DFT results

formula	space group	system	method	E(compound) − E(competing-phase mixture) in PBEsol [meV/atom]
Cu2O	Pn-3m, No. 224	compare: mixture	PBEsol against the same mixture	26
K4Ta3NbO12	R-3m	compare: mixture	PBEsol against the same mixture	46
Ge3LaY	C222_1, No. 20	compare: mixture	PBEsol against the same mixture	51
SrCuBi	P63/mmc	compare: mixture	PBEsol against the same mixture	33
AsAu3Se3	R3c, No. 161	compare: mixture	PBEsol against the same mixture	52
Li5MnN4	Pmmn, No. 59	compare: mixture	PBEsol against the same mixture	-39
F6PdZr	R-3, No. 148	compare: mixture	PBEsol against the same mixture	43
Fe2Sc3Al3O12	Ia-3d	compare: mixture	PBEsol against the same mixture	129